Task: estimate the HSE06 result for the vacancy-Fe pair (Vac_N–Fe_Ga) in α-gallium nitride (charge +1, spin 5/2, about Cs symmetry, nucleus: N with 1 Fe at 1.94 Å and 3 Ga at 1.95 to 1.96 Å, 1.94 Å from the atom with the most spin).
Answer: principal component of A(¹⁴N) with the smallest absolute value 3.87 MHz, intermediate-magnitude principal value of the ¹⁴N hyperfine tensor 3.90 MHz, ¹⁴N hyperfine A-tensor eigenvalue with the largest absolute value 6.44 MHz and core spin-polarisation contribution to the ¹⁴N Fermi contact term -1.61 MHz

Q: What does HSE06 give for interstitial C (Cᵢ) in 2H-aluminum nitride (charge +1, spin 1/2, about Cs symmetry, nucleus: N with 4 Al at 1.85 to 1.91 Å, 3.68 Å from the atom with the most spin, mean of 2 alike)?
A: The principal component of A(¹⁴N) with the smallest absolute value is 3.48 MHz, the intermediate-magnitude principal value of the ¹⁴N hyperfine tensor is 3.51 MHz, the ¹⁴N hyperfine A-tensor eigenvalue with the largest absolute value is 5.92 MHz and the core spin-polarisation contribution to the ¹⁴N Fermi contact term is -0.59 MHz.

Q: What does HSE06 give for the H-Al pair (Hᵢ–Al_Si) in sinoite (disilicon dinitride oxide) (charge -1, spin 1/2, about C1 symmetry, nucleus: N with 2 Si at 1.68 Å and 1 Al at 1.84 Å, 2.46 Å from the atom with the most spin) (remark: this charge is never the stable one)?
A: The principal component of A(¹⁴N) with the smallest absolute value is 6.15 MHz, the intermediate-magnitude principal value of the ¹⁴N hyperfine tensor is 6.17 MHz, the ¹⁴N hyperfine A-tensor eigenvalue with the largest absolute value is 14.2 MHz and the core spin-polarisation contribution to the ¹⁴N Fermi contact term is -2.37 MHz.

Task: estimate the HSE06 result for B on Si's site next to C on N's site in beta-Si3N4 (space group P63/m) (charge -1, spin 1/2, on the N site with 3 Si at a mean 1.73 Å, about Cs symmetry, nucleus: N with 3 Si at 1.73 to 1.74 Å, 2.86 Å from the atom with the most spin, mean of 2 alike).
Answer: principal component of A(¹⁴N) with the smallest absolute value 3.36 MHz, intermediate-magnitude principal value of the ¹⁴N hyperfine tensor 3.36 MHz, ¹⁴N hyperfine A-tensor eigenvalue with the largest absolute value 11.9 MHz and core spin-polarisation contribution to the ¹⁴N Fermi contact term -2.63 MHz